Calculations on Mg2 Rh4 Si3 (Cmce, orthorhombic) with r2SCAN meta-GGA yield a reflectance at 450 nm of 48 %, a reflectance at 550 nm of 47 %, a reflectance at 633 nm of 53 % and a reflectance at 650 nm of 54 %.